Computed values

Ta(110) (clean surface), C atom (in CH3Al; bonded to 3 H and Al) of the adsorbed product of the step AlMe2* → AlMe* + Me* (earlier: AlMe3 monomer dissociates at its bond to Me), surface coverage 0.81 nm⁻² | PBEsol ΔSCF on r2SCAN+rVV10 geometries (remark: its lab check passed, but had no case like this; the product may have lower forms; a charge-transfer final state, so the main line may lie higher) | core-level C 1s binding energy (from the Fermi level, calibrated to one measured line): 283.57 eV
gas-phase reaction Mo(CO)5(CNMe) → Mo(CO)5 + CNMe, CNMe: methyl isocyanide | a collision-limit estimate on ωB97M(2)//PBE0-D3(BJ) (remark: not checked against measurements) | log10 of an upper bound on the high-pressure rate constant in s⁻¹ (200 °C): -2.9 | log10 of an upper bound on the high-pressure rate constant in s⁻¹ (300 °C): 0.7 | log10 of an upper bound on the high-pressure rate constant in s⁻¹ (400 °C): 3.3